First-principles data

DFT (r2SCAN) predicts that ordered Ta0.5Nb1.5O3 (space group R-3, rhombohedral) has a bulk modulus of 157 GPa.
DFT (r2SCAN) predicts that Th2ZrO6 (space group Immm, orthorhombic) has a calculated density of 8.96 g/cm^3, a decomposition energy (negative if stable) of 91 meV per atom and a cohesive energy of 7.80 eV per atom.
DFT (r2SCAN) predicts that LaZr3C2N2 (space group R-3m) has a total magnetic moment per atom of 0.00 μ_B/atom.
an estimate of Ce³⁺'s light (r2SCAN+U ΔSCF and a learned potential's force constants) gives Sr3(BO3)2 (space group R-3c) an estimated Stokes shift of the Ce³⁺ emission of 0.34 eV and an estimated bandwidth of each component of the Ce³⁺ emission doublet at 300 K of 232 meV.